Calculated properties

AgS₈Sc₅ in No. 216 / optB86b-vdW / hole conductivity effective mass (directional harmonic mean): 0.856 m₀
Cs₃IO in No. 221 / revTPSS / hole conductivity effective mass (directional harmonic mean): 0.967 m₀
AuBiS2 in R-3m / r2SCAN / hole conductivity effective mass (directional harmonic mean): 0.591 m₀
K2Ag2TiSe4 in C222 / r2SCAN / hole conductivity effective mass (directional harmonic mean): 0.702 m₀